r²SCAN+D3(BJ)-ATM gives the (100) surface of YAgS2 (C2) (film thickness 16.6 Å) a valence band maximum below the vacuum level of 6.2 eV. r²SCAN+rVV10 predicts that an atomically thin sheet of CaI2 (R-3m) (4L) has a valence band maximum below the vacuum level of 7.0 eV. mTASK predicts that the (100) surface of YSc2N3 (P21/m) (film thickness 11.3 Å) has a valence band maximum below the vacuum level of 2.1 eV. SG4 predicts that an atomically thin sheet of RhSeI (P21/m) (2L) has a valence band maximum below the vacuum level of 4.9 eV. mTASK gives the (10-10) surface of Rb2KRhCl6 (P-3m1) (12.1 Å film) a valence band maximum below the vacuum level of 5.3 eV. HSE06 gives an atomically thin sheet of SnTeS4 a valence band maximum below the vacuum level of 6.4 eV. SOGGA gives the (11-20) surface of CaHgO2 (P63/mmc) (film thickness 3.6 Å) a valence band maximum below the vacuum level of 5.4 eV. r²SCAN+SOC gives the (100) surface of InAl2NP2 (I-4m2) (7.5 Å film) a valence band maximum below the vacuum level of 4.9 eV. WC gives a slab cut parallel to the (10-11) plane of Na2Li2PbSb2 (about 8 Å thick, orientation given in the ordered crystal's axes, with silver in place of the outermost lithium) a valence band maximum below the vacuum level of 3.7 eV. HISS gives the (100) surface of K5H4F (Immm) (film thickness 5.9 Å) a valence band maximum below the vacuum level of 4.4 eV. r²SCAN gives the (100) surface of LaBiO3 (Pnma) (film thickness 6.5 Å) a valence band maximum below the vacuum level of 5.6 eV. r²SCAN gives the (110) surface of MgZn2Te3 (Cmc21) (film thickness 12.8 Å) a valence band maximum below the vacuum level of 5.7 eV. GGA-PBEsol gives the (11-20) surface of KYO2 (P63/mmc) (6.9 Å film) a valence band maximum below the vacuum level of 3.2 eV. GGA-PBEsol gives the (100) surface of Ba2PbF6 (Immm) (6.4 Å film) a valence band maximum below the vacuum level of 5.7 eV. HISS gives the (110) surface of FeF2 (C2/m) (film thickness 3.7 Å) (remark: not the ground state; doubtful: this k-mesh is coarse for a metal) a valence band maximum below the vacuum level of 6.1 eV. TASK predicts that the (110) surface of CdSn3Te4 (P4/mmm) (film thickness 9.3 Å) has a valence band maximum below the vacuum level of 3.8 eV. rev-vdW-DF2 predicts that an atomically thin sheet of TaSe2H (R3m) (2L) has a valence band maximum below the vacuum level of 5.8 eV. r²SCAN predicts that the (010) surface of Tl3SeF (P21/m) (film thickness 8.4 Å) has a valence band maximum below the vacuum level of 4.5 eV. HISS gives an atomically thin sheet of Cu2TeBr6 (R-3) (2L) a valence band maximum below the vacuum level of 7.1 eV. HISS predicts that the (100) surface of Sr2NiO3Cl (P4/nmm) (7.6 Å film) has a valence band maximum below the vacuum level of 6.3 eV. WC predicts that the (100) surface of CdHg2S3 (Imm2) (film thickness 6.2 Å) has a valence band maximum below the vacuum level of 5.6 eV. r²SCAN predicts that the (100) surface of ordered PbS0.5Se0.5 (P4/nmm) (film thickness 13.0 Å) has a valence band maximum below the vacuum level of 4.7 eV. WC gives the (11-20) surface of MgCdHg2Te4 (R3m) (film thickness 6.9 Å) a valence band maximum below the vacuum level of 5.1 eV. HSE06 gives the (100) surface of NaAuO2 (Cmcm) (film thickness 7.2 Å) a valence band maximum below the vacuum level of 5.6 eV.